Simulation summary

| Crystal | Space group | Case | Functional | Remark | Result |
|---|---|---|---|---|---|
| ZnRuPd6 | P4/mmm | - | r2SCAN meta-GGA | doubtful: the result may owe much to the strain of another method's geometry | DOS spin polarization near EF -19.11 % |
| Nb12As3P | Fm-3 | - | DFT (PBEsol) | - | formation enthalpy -0.44 eV/atom |
| Ba3NiN2O | P4/mmm | - | SOGGA | - | mean density of states in a window of roughly ±0.2 eV centred on EF 0.356 states/eV per atom; DOS spin polarization near EF 11.08 %; largest local magnetic moment (spin contribution) 0.814 μB |
| BaAgF6 | C2/m | - | PET-MAD-S 1.6 (machine-learned potential) | without LO-TO splitting | highest optical phonon frequency at Γ 570 cm⁻¹ |
| LaPd3Ge | Imma | - | PET-OMat-S (machine-learned potential) | without LO-TO splitting | highest optical phonon frequency at Γ 269 cm⁻¹ |
| Ba4ZrAgO8 | Cmmm | - | r2SCAN meta-GGA | - | formation enthalpy -2.59 eV/atom |
| Cs2LiBiI6 | Fm-3m | - | r2SCAN meta-GGA | - | theoretical VBM–CBM gap 2.37 eV |
| Ga8TeSe4S3 | P3m1 | at 1 GPa | HSE06+D3 | - | theoretical VBM–CBM gap 1.12 eV |